one-shot HSE06 on r²SCAN+rVV10 orbitals and geometries gives a vacuum-separated HfO2 (101) slab containing 6 cation planes and constructed from the tetragonal structure (space group P42/nmc) (indexed on a 3.6 × 3.6 × 5.2 Å cell, with 2 H2O taken up on each face, doped with 1 Si for Hf per 45 Å² cell, dopants in the outermost cation layer at the face with the lower vacuum level before doping) (remark: the same calculation in r2SCAN+rVV10 missed its lab check; includes the doped film's leaving its phase) a seg. energy vs. mid-slab position (negative = favourable) of -0.950 eV per Si.
LDA on r²SCAN+rVV10 geometries gives a slab model of the antipolar orthorhombic Pbca ZrO2 (001) surface (free-standing, 6 cation layers) (indexed on a 10.1 × 5.3 × 5.1 Å cell, bare, doped with 1 Si for Zr per 53 Å² cell, dopants in the second cation layer) (remark: the same calculation in r2SCAN+rVV10 missed its lab check) a seg. energy vs. mid-slab position (negative = favourable) of -1.321 eV per Si.